First-principles data

## CaCdZnSe3 (Imm2)
M06-SX results
computed minimum direct band gap: 2.451 eV

## Mg₂AuAlTe₄ (I4̄2m)
vdW-DF-cx results
computed minimum direct band gap: 1.257 eV

## Ge₂N₂O (Cmc2₁)
hybrid DFT (HSE06) results
computed minimum direct band gap: 4.606 eV

## In₅AlP₄As₂ (P3m1), +3% biaxial strain in the (11-20) plane
r2SCAN+D3(BJ) results
computed minimum direct band gap: 0.251 eV

## GeSn₂Zn₃O₆ (P4mm), at 3 GPa
hybrid DFT (HSE06) results
computed minimum direct band gap: 2.461 eV

## Cd₃HgS₃Se (Amm2)
hybrid DFT (HSE06) results
computed minimum direct band gap: 1.355 eV
directional harmonic mean hole mass ⟨1/mh*⟩⁻¹: 0.323 mₑ

## Kr (P63/mmc), at 1 GPa
MS2 results
computed minimum direct band gap: 8.165 eV
measured: Kr (solid, Fm-3m) at ambient pressure: band gap = 11.61 eV

## orthorhombic I
DD-PBE0 results
computed minimum direct band gap: 1.631 eV
measured: band gap = 1.35 eV (electrical and photoconductivity measurements)

## TiMo2S8 (P-3m1)
HSE06+D3(BJ) results
computed minimum direct band gap: 0.696 eV

## IF5 (Cmc21)
OFR2 results
computed minimum direct band gap: 5.137 eV

## AuAlTiSe₄ (I4̄)
CAM-B3LYP results
computed minimum direct band gap: 4.755 eV
median photon energy of the optical transitions: 7.632 eV

## PbCd₃S₄ (Pm), +1.5% biaxial strain in the (001) plane
hybrid DFT (HSE06) results
computed minimum direct band gap: 2.591 eV
directional harmonic mean hole mass ⟨1/mh*⟩⁻¹: 0.796 mₑ
strain energy: 2.094 meV atom⁻¹
mean in-plane stress σ∥ (positive = tensile): 0.898 GPa

## BaSnO₂Br₂ (P4mm)
hybrid DFT (HSE06) results
computed minimum direct band gap: 0.839 eV

## BaB2O4 (R3c), -1% uniaxial strain along [0001]
TASK results
computed minimum direct band gap: 7.603 eV

## Ca₂Sn₃O₈ (C2/m)
RS-DDH results
computed minimum direct band gap: 5.446 eV

## Sc2SeTe2 (R-3m), +2.4% biaxial strain in the (0001) plane, other dimensions held
sX-LDA results
computed minimum direct band gap: 1.592 eV

## Cd₄HgSTe₄ (Cm)
vdW-DF results
remark: doubtful: the gap is so narrow that the bands may be crossed or inverted
computed minimum direct band gap: 0.125 eV

## CaCd2O3 (Cmmm)
hybrid DFT (HSE06) results
computed minimum direct band gap: 2.023 eV

## wurtzite GeC (P63mc), -1.5% biaxial strain in the (0001) plane
HSE06@PBE results
computed minimum direct band gap: 4.453 eV

## Sc2O3 (Pbca)
GW (G0W0@r2SCAN) results
computed minimum direct band gap: 6.364 eV
measured: Sc2O3 (Ia-3): band gap = 6.0 eV (approximate)

## WO2 (R3m)
DD-r2SCANH results
computed minimum direct band gap: 2.330 eV

## BeAg₂F₄ (I4̄2m)
DFT (PBEsol) results
computed minimum direct band gap: 1.317 eV

## Sb₃Cl₁₄Br (I4/m)
r2SCAN0 results
computed minimum direct band gap: 2.151 eV

## C₂₃H₂₅NO₄ (P1̄), at 2 GPa
HSE06+D3(BJ) results
remark: doubtful: the cell isn't fully relaxed
computed minimum direct band gap: 2.616 eV

## Pb₄Zn₂N₂AsP (Pm)
hybrid DFT (HSE06) results
computed minimum direct band gap: 0.646 eV

## Mg2LaTaO6 (R-3), at 2.5 GPa
DFT (PBEsol) results
computed minimum direct band gap: 4.333 eV

## ZnSnCl₆ (R3̄), +1.5% biaxial strain in the (0001) plane
hybrid DFT (HSE06) results
computed minimum direct band gap: 3.134 eV
strain energy: 0.761 meV atom⁻¹
mean in-plane stress σ∥ (positive = tensile): 0.535 GPa

## C10H10Cl4N2Pt (C2/m), at 6 GPa
DD-PBE0 results
computed minimum direct band gap: 2.836 eV

## In₃GaP₂As₂ (Amm2)
MVS results
computed minimum direct band gap: 1.310 eV

## As₂O₃ (P4̄2₁c)
DFT (PBEsol) results
computed minimum direct band gap: 2.956 eV
measured: As2O3 (monoclinic, P21/c): band gap = 4.0 eV

## Sn₂HfF₈ (C2/m), +1.5% biaxial strain in the (001) plane
rev-vdW-DF2 results
computed minimum direct band gap: 4.115 eV

## C₂₀H₈Cl₄N₂ (P2₁/c), at 2 GPa
DFT-LDA results
computed minimum direct band gap: 0.343 eV